compound & symmetry & case & method & remark & typical Si–Si nearest-neighbor distance [Å] & typical separation of Si from its nearest Cr neighbour [Å] & typical Cr–Cr nearest-neighbor distance [Å] \\
\hline
Cr$_{3}$Si (chromium silicide) & Pm$\bar{3}$n, no. 223 & random distribution of chromium vacancies, 6.2 per 100 lattice sites, i.e. 8% of the Cr sublattice, ferromagnetic initialization & DFT-PBEsol & from only one cell & 3.74 & 2.42 & 2.22 \\